First-principles data

Formula & Case & Theory & Remark & O K-edge σ$_{abs}$ at peak 1 of 3 [Mb] & O K-edge absorption cross section at the 2nd of 3 peaks [Mb] & O K-edge XANES peak cross-section (peak 3 of 3) [Mb] \\
\hline
amorphous InGaZnO4 & O atom (neighbours Ga at 1.97 Å (which has 4 O), Zn at 2.03 Å (5 O), In at 2.09 Å (5 O), In at 2.33 Å (4 O); 2.39 Å from the defect) at an O vacancy (charge 0; the missing O was bonded to 1 In, 2 Ga and 1 Zn; nearest metals In at 1.6 Å, Zn at 2.0 Å, Ga at 2.3 Å, Ga at 2.5 Å and Ga at 2.8 Å), 1 eV broadening, energy scale calibrated to ZnO's measured peak & r2SCAN with half a core hole & not checked against measurements; a learned potential made the glass & 1.47 & 0.68 & 0.74 \\